Q: What does DFT (r2SCAN) give for Va_Ir^× (next to 8 Al, 5 Ir and 1 Pt) in Al4PtIr3 [P4/mmm] (vs. pure elements, 32 atoms/cell)?
A: The defect formation energy is 1.99 eV.

Task: estimate the r2SCAN+rVV10 result for Ge_Ni^× (4-fold site) in Ni3AuCa2Ge4 [P-4m2] (vs. pure elements, 30 atoms/cell).
Answer: defect formation energy 0.11 eV